First-principles data

Within r²SCAN, BaSr6Ca (Pm-3) is found to have a single-crystal elastic constant C11 of 30.8 GPa, a single-crystal elastic constant C12 of 1.6 GPa and a single-crystal elastic constant C44 of 3.5 GPa. Within r2SCAN+rVV10, K3SbS4 (I-43m) (remark: elastically unstable) is found to have a single-crystal elastic constant C11 of 45.6 GPa, a single-crystal elastic constant C12 of 7.0 GPa and a single-crystal elastic constant C44 of -1.2 GPa. Ni(NO3)2·2H2O (P21/c) was studied in r2SCAN+U+rVV10, where its single-crystal elastic constant C46 equals -2.4 GPa. Within r2SCAN+rVV10, 1T-PdSe2 (P-3m1) is found to have a single-crystal elastic constant C11 of 148 GPa, a single-crystal elastic constant C12 of 58.4 GPa, a single-crystal elastic constant C13 of 40.5 GPa, a single-crystal elastic constant C33 of 60.9 GPa, a single-crystal elastic constant C44 of 20.0 GPa and a single-crystal elastic constant C14 of -11.5 GPa. Within r2SCAN+rVV10, Rb2LiDyBr6 (Fm-3m) is found to have a single-crystal elastic constant C11 of 39.5 GPa, a single-crystal elastic constant C12 of 14.4 GPa and a single-crystal elastic constant C44 of 12.3 GPa. Within r²SCAN, margarosanite (Ca2PbSi3O9) is found to have a single-crystal elastic constant C11 of 142 GPa, a single-crystal elastic constant C12 of 45.2 GPa, a single-crystal elastic constant C13 of 36.3 GPa, a single-crystal elastic constant C22 of 135 GPa, a single-crystal elastic constant C23 of 30.7 GPa and a single-crystal elastic constant C33 of 147 GPa. BaCuCmTe3 (Cmcm) was studied in r2SCAN+rVV10, where its single-crystal elastic constant C11 equals 82.8 GPa, its single-crystal elastic constant C12 equals 30.3 GPa, its single-crystal elastic constant C13 equals 16.2 GPa, its single-crystal elastic constant C22 equals 55.5 GPa, its single-crystal elastic constant C23 equals 26.3 GPa and its single-crystal elastic constant C33 equals 80.5 GPa. Within r²SCAN, CsMg2Zn2P3 (Pmmm) is found to have a single-crystal elastic constant C11 of 121 GPa, a single-crystal elastic constant C12 of 14.1 GPa, a single-crystal elastic constant C13 of 14.8 GPa, a single-crystal elastic constant C22 of 86.9 GPa, a single-crystal elastic constant C23 of 16.4 GPa and a single-crystal elastic constant C33 of 54.3 GPa. TiRh5Zn4 (P4/mmm) was studied in r²SCAN, where its single-crystal elastic constant C11 equals 280 GPa, its single-crystal elastic constant C12 equals 165 GPa, its single-crystal elastic constant C13 equals 154 GPa, its single-crystal elastic constant C33 equals 282 GPa, its single-crystal elastic constant C44 equals 97.7 GPa and its single-crystal elastic constant C66 equals 113 GPa. Within r²SCAN, BiIrS (Pca21) is found to have a single-crystal elastic constant C11 of 277 GPa, a single-crystal elastic constant C12 of 72.0 GPa, a single-crystal elastic constant C13 of 69.4 GPa, a single-crystal elastic constant C22 of 280 GPa, a single-crystal elastic constant C23 of 71.0 GPa and a single-crystal elastic constant C33 of 269 GPa. Within r²SCAN, LaScGe3 (P63/mmc) is found to have a single-crystal elastic constant C11 of 166 GPa, a single-crystal elastic constant C12 of 56.9 GPa, a single-crystal elastic constant C13 of 43.0 GPa, a single-crystal elastic constant C33 of 118 GPa and a single-crystal elastic constant C44 of 43.8 GPa. Within r²SCAN, CrNi9Zn2 (P4/mmm) is found to have a single-crystal elastic constant C11 of 267 GPa, a single-crystal elastic constant C12 of 158 GPa, a single-crystal elastic constant C13 of 158 GPa, a single-crystal elastic constant C33 of 265 GPa, a single-crystal elastic constant C44 of 136 GPa and a single-crystal elastic constant C66 of 137 GPa. Within r²SCAN, LaYCu2Ga2 (P-3m1) is found to have a single-crystal elastic constant C11 of 153 GPa, a single-crystal elastic constant C12 of 54.3 GPa, a single-crystal elastic constant C13 of 55.3 GPa, a single-crystal elastic constant C33 of 99.4 GPa, a single-crystal elastic constant C44 of 33.5 GPa and a single-crystal elastic constant C14 of 5.3 GPa. SrYMg4 (F-43m) was studied in r²SCAN, where its single-crystal elastic constant C11 equals 56.7 GPa, its single-crystal elastic constant C12 equals 24.6 GPa and its single-crystal elastic constant C44 equals 28.4 GPa. Within r2SCAN+rVV10, La2YScSe6 (P21/c) is found to have a single-crystal elastic constant C44 of 38.5 GPa, a single-crystal elastic constant C55 of 20.1 GPa, a single-crystal elastic constant C66 of 36.5 GPa, a single-crystal elastic constant C15 of 0.5 GPa, a single-crystal elastic constant C25 of 2.3 GPa and a single-crystal elastic constant C35 of -3.5 GPa. Within r²SCAN, Nb2V2C3 (C2/m) is found to have a single-crystal elastic constant C46 of -26.4 GPa. Sc2V3O8 (P-1) was studied in r2SCAN+U, where its single-crystal elastic constant C44 equals 52.0 GPa, its single-crystal elastic constant C55 equals 77.4 GPa, its single-crystal elastic constant C66 equals 74.4 GPa, its single-crystal elastic constant C14 equals 1.4 GPa, its single-crystal elastic constant C15 equals -4.1 GPa and its single-crystal elastic constant C16 equals 6.6 GPa. Within r²SCAN, bcc Au (remark: elastically unstable) is found to have a single-crystal elastic constant C11 of 145 GPa, a single-crystal elastic constant C12 of 155 GPa and a single-crystal elastic constant C44 of 55.3 GPa. C28H30MnN6O8S2 (P-1) was studied in r2SCAN+rVV10, where its single-crystal elastic constant C44 equals 8.6 GPa, its single-crystal elastic constant C55 equals 5.1 GPa, its single-crystal elastic constant C66 equals 1.8 GPa, its single-crystal elastic constant C14 equals -1.7 GPa, its single-crystal elastic constant C15 equals 0.8 GPa and its single-crystal elastic constant C16 equals -1.2 GPa. Within r²SCAN, Tm3Ni6Si2 (Im-3m) is found to have a single-crystal elastic constant C11 of 220 GPa, a single-crystal elastic constant C12 of 96.2 GPa and a single-crystal elastic constant C44 of 95.7 GPa. Ca3AlN3 (P21/c) was studied in r²SCAN, where its single-crystal elastic constant C11 equals 184 GPa, its single-crystal elastic constant C12 equals 55.8 GPa, its single-crystal elastic constant C13 equals 84.2 GPa, its single-crystal elastic constant C22 equals 178 GPa, its single-crystal elastic constant C23 equals 58.9 GPa and its single-crystal elastic constant C33 equals 167 GPa. Within r2SCAN+rVV10, SnTe2 (P21/m) is found to have a single-crystal elastic constant C44 of 26.7 GPa, a single-crystal elastic constant C55 of 19.4 GPa, a single-crystal elastic constant C66 of 20.4 GPa, a single-crystal elastic constant C15 of 13.5 GPa, a single-crystal elastic constant C25 of 9.2 GPa and a single-crystal elastic constant C35 of -1.0 GPa. C8H8BF2LiN2O4 (P21/m) was studied in r2SCAN+rVV10, where its single-crystal elastic constant C44 equals 9.5 GPa, its single-crystal elastic constant C55 equals 9.8 GPa, its single-crystal elastic constant C66 equals 10.4 GPa, its single-crystal elastic constant C15 equals -1.7 GPa, its single-crystal elastic constant C25 equals -0.8 GPa and its single-crystal elastic constant C35 equals 0.9 GPa. NbRuRhIr (Pmmm) was studied in r²SCAN, where its single-crystal elastic constant C44 equals 218 GPa, its single-crystal elastic constant C55 equals 225 GPa and its single-crystal elastic constant C66 equals 231 GPa.